Simulation summary

* cubic BAs (space group F-43m), Mo on B's site, charge -1: DFT-PBEsol (remark: from a small supercell, whose images affect the defect strongly) onsite force constant Φii of the molybdenum atom along any direction 25.6 eV/Å²